Crystal	Space group	Theory	V/N [Å³ per atom]
tetragonal Zr2Nb2Ta4Si3Ge	I4mm	PBEsol	17.2